Calculated properties

According to MACE-MPA-0 (machine-learned potential), B2 RuAl (+1% biaxial strain parallel to (001)) has an energy difference ΔE with respect to the unstrained lattice of 3.352 meV atom⁻¹ and a mean in-plane stress σ∥ (positive = tensile) of 3.874 GPa. At the rigid-ion Morse (force field) level, Ba2ZrTiO6 (Pmm2) (+1.5% shear strain between [001] and [100]) (remark: doubtful) shows an energy difference ΔE with respect to the unstrained lattice of 0.956 meV atom⁻¹ and a τ of 1.471 GPa. At the GFN1-xTB (tight binding) level, In3GaN3As (P3m1, no. 156) (under biaxial strain of +2% in the (11-20) plane, other dimensions fixed) shows an energy difference ΔE with respect to the unstrained lattice of 7.328 meV atom⁻¹ and a mean in-plane stress σ∥ (positive = tensile) of 3.099 GPa. At the DFT-PBE level, SnSi4C (Cm, no. 8) (-0.75% biaxial strain parallel to (010)) shows an energy difference ΔE with respect to the unstrained lattice of 1.294 meV atom⁻¹ and a mean in-plane stress σ∥ (positive = tensile) of -1.427 GPa.